Calculated properties

Task: estimate the transition-state theory on r²SCAN+rVV10 result for a single Mg adatom at a close-packed step of Ir(100) (remark: this method missed its lab check on barriers).
Answer: rate per path of hopping on the terrace (25 °C) 44 s⁻¹, rate per path of hopping on the terrace (100 °C) 7300 s⁻¹, rate per path of hopping on the terrace (250 °C) 2.5e+06 s⁻¹ and rate per path of hopping on the terrace (400 °C) 6.5e+07 s⁻¹

Q: What does r²SCAN+rVV10//rev-vdW-DF2 give for the deposition of W(s) from WBr₅(g) and 5/2 H₂O(g), releasing 5/4 O₂(g) and 5 HBr(g) (remark: this method missed its lab check, putting depositions too far uphill)?
A: The electronic reaction energy is 7.20 eV, the reaction free energy with each gas at 1 bar (200 °C) is 5.00 eV, the reaction free energy with each gas at 1 bar (300 °C) is 4.65 eV and the reaction free energy with each gas at 1 bar (400 °C) is 4.30 eV.

Q: What does ωB97M-V/SMD//B3LYP-D4 give for the aqueous cleavage of the Si-N bond of Si(OH)3-NHSiF3 (a cluster model of silicon nitride) by water (helped by H3PO4) (3 further explicit waters, etchant at 1 mol/L, associative path) (remark: this method missed its lab check; ωB97M-V's Si-N barriers are far below those from measured etch rates)?
A: The gas-phase electronic part of the Gibbs energy barrier at 25 °C is 100.4 kJ/mol, the continuum solvation part of the Gibbs energy barrier at 25 °C is -93.4 kJ/mol, the zero-point part of the Gibbs energy barrier at 25 °C is 7.9 kJ/mol, the thermal enthalpy part of the Gibbs energy barrier at 25 °C is -3.5 kJ/mol and the entropic (-TΔS) part of the Gibbs energy barrier at 25 °C is 64.7 kJ/mol.

Q: What does r²SCAN give for cleavage along a (100) plane doped with Fe at Ti sites in TiN [No. 225] (Fe coverage 2.79 nm⁻², i.e. 1 per 4 surface primitive cells, neutral supercell, 2.12 Å interplanar spacing at the cut, both fracture faces terminated by Ti and N) (remark: not checked against measurements)?
A: The change in the rigid work of separation per Fe atom (from the pure crystal's) is -0.23 eV, the peak traction (in rigid separation) is 30.9 GPa and the relative change in the peak traction (from the pure crystal's) is -3.6 %.

Task: estimate the PBEsol on r²SCAN+rVV10 geometries result for the 8-formula-unit perovskite BaTiO₃ cell containing 1 In and 1 Nb in place of Ti atoms (zero-stress geometry with Cm symmetry, lowest-energy atomic arrangement found, axes chosen so that a_pc ≤ b_pc ≤ c_pc) (remark: not checked against measurements).
Answer: mean Born effective charge of Nb along a 7.88 e, mean Born effective charge of Nb along b 7.88 e, mean Born effective charge of Nb along c 6.61 e, mean Born effective charge of In along a 4.23 e, mean Born effective charge of In along b 4.23 e and mean Born effective charge of In along c 4.25 e

Q: What does transition-state theory on rev-vdW-DF2//r²SCAN+rVV10 give for the ligand transfer F* + SnCl4 → Cl* + SnFCl3, which hands Cl to a top Mg atom (originally bonded to 5 F) on (110)-oriented MgF₂ surface (simulation cell with a 1.58 nm² cross-section parallel to the surface) (remark: r2SCAN+rVV10 missed its lab check on barriers; a higher saddle may lie on the way; a lower path may exist; the products lie above the transition state; the saddle may be that of another motion)?
A: The log10 of the rate of crossing the barrier in s⁻¹ (from the gas at 1 Torr, per free site, 150 °C) is 2.3, the log10 of the rate of crossing the barrier in s⁻¹ (from the gas at 1 Torr, per free site, 250 °C) is 1.8, the log10 of the rate of crossing the barrier in s⁻¹ (from the gas at 1 Torr, per free site, 350 °C) is 1.5, the log10 of the rate constant of crossing the barrier in s⁻¹ (from the adsorbed state, 150 °C) is 4.2, the log10 of the rate constant of crossing the barrier in s⁻¹ (from the adsorbed state, 250 °C) is 5.7 and the log10 of the rate constant of crossing the barrier in s⁻¹ (from the adsorbed state, 350 °C) is 6.7.

Q: What does PBEsol ΔSCF on r²SCAN geometries give for Mg on Si's site next to interstitial Na in α-quartz SiO2 [P3221] (charge -1, atom: Na with 7 O at 2.14 to 2.74 Å and 1 Mg at 2.63 Å, part of the defect) (remark: such values missed their lab check, which had only other elements)?
A: The core-level Na 1s binding-energy shift (relative to interstitial Na at charge +1) is -2.53 eV.

Q: What does B3LYP-D4/C-PCM give for the second transition state for Al–Sb bond cleavage in Al(OH)₂(H₂O)-SbH₂ (AlSb cluster model) by HCl in aqueous solution (3 further explicit waters, etchant at 1 mol/L, its parts already together, a path on which the metal first binds the new group; at this point: Al-Sb breaks)?
A: The magnitude of the imaginary frequency is 102 cm-1.

Q: What does r²SCAN+rVV10//rev-vdW-DF2 give for adsorbed CH₃OH on the rhodium (211) surface already bearing 1.7 methylcyclopentadienyl groups per square nanometer (1.78 nm² of surface per periodic cell) (remark: the same calculation in rev-vdW-DF2 missed its lab check on clean surfaces; the layer has a lower arrangement that the search missed; the slab's lower magnetic state isn't used; the clean surface's cell may differ in width)?
A: The change in adsorption energy from the clean surface (positive if weaker) is 0.04 eV.

Q: What does G0W0@ωB97X-D3(BJ)//ωB97X-D3(BJ) give for gaseous Cu(acac)(OH2) (name: (acetylacetonato)(aqua)copper) (remark: not checked against measurements)?
A: The binding energy of occupied level 7 (counted from the highest, with levels of like energy grouped) is 12.0 eV, the binding energy of occupied level 8 (counted from the highest, with levels of like energy grouped) is 12.6 eV, the binding energy of occupied level 9 (counted from the highest, with levels of like energy grouped) is 13.3 eV, the binding energy of occupied level 10 (counted from the highest, with levels of like energy grouped) is 13.3 eV, the binding energy of occupied level 11 (counted from the highest, with levels of like energy grouped) is 14.0 eV and the binding energy of occupied level 12 (counted from the highest, with levels of like energy grouped) is 14.2 eV.

Task: estimate the HSE result for interstitial Mn in ScAl7N8 [Cm] (an ordered alloy).
Answer: distance from the Mn atom to its nearest neighbour, N (charge +4) 1.80 Å, distance from the Mn atom to its nearest neighbour, N (charge +3) 1.85 Å, distance from the Mn atom to its nearest neighbour, N (charge +2) 1.98 Å, distance from the Mn atom to its nearest neighbour, N (charge +1) 2.04 Å and distance from the Mn atom to its nearest neighbour, N (charge -1) 1.91 Å

Task: estimate the r²SCAN ΔSCF on r²SCAN+rVV10 geometries result for a surface Pt atom (bonded to H and 9 Pt; level with the adsorbate-free surface's top heavy atom; one of 3 alike) beside the adsorbed product of the step Et* → CH2=CH2* + H* (earlier: Et is adsorbed alone) on adsorbate-free Pt (111) facet (areal coverage of 0.94 per square nanometer) (remark: the program warned about the relaxation's electronic state; the product may have lower forms).
Answer: core-level Pt 4f7/2 binding energy (from the Fermi level, calibrated to one measured line) 70.87 eV, core-level Pt 4f7/2 binding-energy shift (relative to the substrate's own line) -0.20 eV, initial-state part of the Pt 4f7/2 shift (relative to the substrate's own line) -0.40 eV and final-state (screening) part of the Pt 4f7/2 shift (relative to the substrate's own line) 0.20 eV

Task: estimate the PBE0-D3(BJ) on r²SCAN+rVV10 geometries result for the reaction Si-H + HBr → Si-Br + H2 of one molecule with one Si-H bond in a-SiC:H (42 at.% H, Si₄₀C₄₄H₆₀) (typical Si–H bond of 1.48 Å, attacked Si: 1 H, 1 C, 2 Si, leaving H: 1 Si) (remark: barely checked against measurements; the glass is a bond-switching model; other bonds change too; probably about 0.2 eV too low, to judge by coupled cluster on molecules; the highest of 2 saddles; the molecule is no longer intact at the start; a higher saddle may lie on the way).
Answer: activation barrier (from the molecule's lowest state beside the bond) 1.94 eV

Q: What does ωB97M-V/SMD//B3LYP-D4 give for the combined attack of HF(aq) and H₃O⁺(aq) that cleaves the Si–N bond in silicon nitride modeled as the cluster SiF₃-NHSi(NH₂)₃ (with 3 extra water molecules treated explicitly, 1 mol L⁻¹ preassembled etchant, via an associative pathway) (remark: this method missed its lab check; the change with temperature is unreliable; ωB97M-V's Si-N barriers are far below those from measured etch rates)?
A: The Gibbs energy barrier at 80 °C (largest rise from the reactants or any minimum reached first) is 43.6 kJ/mol and the log10 of the Eyring rate per bond in s⁻¹ (80 °C, 1 mol/L of preassociated etchant) is 6.4.

Q: What does r²SCAN give for I hopping between interstitial positions in Ni₃Al [No. 221] (I on an Al site with the Al atom pushed out at rest, highest saddle for 3D diffusion, I coordinated by 8 Ni and 4 Al, host Ni displaced from lattice sites) (remark: run without spin, though r2SCAN would give the crystal moments)?
A: The vibrational energy ħω of I in the fixed host (lowest of three modes) is 20 meV, the vibrational energy ħω of I in the fixed host (middle of three modes) is 21 meV and the vibrational energy ħω of I in the fixed host (highest of three modes) is 24 meV.

Q: What does r²SCAN+rVV10 give for gallium-doped ZrO₂ in the polar Pca2_1 phase, Ga on 6.25% of cation sites with compensating V_O on 1.56% of O sites ((001) layer under equibiaxial strain of -1%, one Zr₃₀Ga₂O₆₃ special quasi-random cell, domain-wall-free switching with interchange of spacer and polar sublayers) (remark: not checked against measurements)?
A: The switching barrier is 32.6 meV per formula unit, the energy of the reversed state relative to the start, with the dopants left in place is 25.9 meV per formula unit and the spontaneous polarization (half the charge switched along c) is 46.6 μC/cm².

Task: estimate the r²SCAN result for a Zn atom (bonded to 4 O; 3.86 Å from the defect) at interstitial H (charge -1; as H on metal; nearest metals Ga at 1.6 Å, Zn at 1.8 Å, In at 2.5 Å, Zn at 2.7 Å and Ga at 3.1 Å) in amorphous phase of In-Ga-Zn-O with 4:1:1 cation stoichiometry (remark: such values missed their lab check; a learned potential made the glass; usually not the lowest form at this charge; includes a lasting rearrangement of the glass; the sign means little, as η is near 1).
Answer: quadrupole coupling C_Q of ⁶⁷Zn 24.8 MHz and field-gradient asymmetry η 0.99

Q: What does HSE06 on r²SCAN geometries give for a Ga atom (bonded to 5 O; 2.77 Å from the defect) (the higher in coupling of 2 such) at interstitial H (charge +1; as a hydroxyl; nearest metals Ga at 2.3 Å, In at 2.6 Å, Ga at 2.8 Å, Ga at 2.8 Å and Ga at 2.9 Å) in amorphous phase of In-Ga-Zn-O with 1:2:1 cation stoichiometry (remark: such values missed their lab check; a learned potential made the glass)?
A: The quadrupole coupling C_Q of ⁷¹Ga is -20.9 MHz.

Task: estimate the RPBE on r²SCAN geometries result for vacancy-mediated migration of Cr in RuTi [No. 221] (substitutional on the Ru site, paired with V_Ru) (remark: not checked against measurements; an upper bound; activation energies built on it missed their lab check).
Answer: migration barrier (in all three dimensions) 3.88 eV and top of the highest hop in which the guest moves (above the lowest guest-vacancy pair) 3.07 eV

Q: What does rev-vdW-DF2 give for CH3CCHC adsorbed on Al/Cu-terminated θ-CuAl2(101)?
A: The net Bader charge on the adsorbate is -2.64 e, the work function change on adsorption (one adsorbate per 1.41 nm²) is -0.21 eV and the highest harmonic wavenumber of the adsorbate is 2981 cm-1.

Task: estimate the LAK on r²SCAN geometries result for an O atom (bonded to 3 Ga; 2.66 Å from the defect) at interstitial H (charge -1; as a hydroxyl; nearest metals Ga at 2.4 Å, Zn at 2.4 Å, Ga at 2.5 Å, Ga at 2.5 Å and In at 2.8 Å) in amorphous phase of In-Ga-Zn-O with 1:4:1 cation stoichiometry (remark: such values missed their lab check; a learned potential made the glass; metals trap two of the electrons, and in HSE06 such forms are almost never as stable as charge +1).
Answer: quadrupole coupling C_Q of ¹⁷O 5.73 MHz

Task: estimate the r²SCAN-D4//ωB97X-D3(BJ) result for an intermediate of the gas-phase ligand exchange TaH2F3 + BH3 → TaH3F2 + BH2F (singlet, with both the old and the new bonds) (remark: not checked against measurements).
Answer: enthalpy at 298 K relative to the separated reactants -85.7 kJ/mol

Task: estimate the RPBE//rev-vdW-DF2 result for NbF5 adsorbed on Si-terminated NbSi2(10-12) precovered with 5.2 I per nm² (1.53 nm² cell) (remark: the same calculation in rev-vdW-DF2 missed its lab check on clean surfaces).
Answer: adsorption energy (negative if bound) 0.17 eV

Task: estimate the r²SCAN result for a Ga atom (bonded to 5 O; 3.63 Å from the defect) at an O vacancy holding one H (charge -1; as H on metal; the missing O was bonded to 2 Ga and 1 Zn; nearest metals Ga at 1.4 Å, Ga at 1.8 Å, Zn at 2.8 Å, Ga at 3.2 Å and Ga at 3.3 Å) in Ga-Zn-O in the amorphous phase (Ga:Zn at. ratio 5:1) (remark: not checked against measurements; a learned potential made the glass; metals trap two of the electrons; without the cell's charged background, about 0.2 eV higher per unit of positive charge; with the core hole its sign may differ).
Answer: initial-state Ga 1s binding-energy shift (relative to its element's mean in the defect-free film) -0.04 eV and initial-state Ga 1s binding-energy shift (relative to the same atom without the defect) -0.05 eV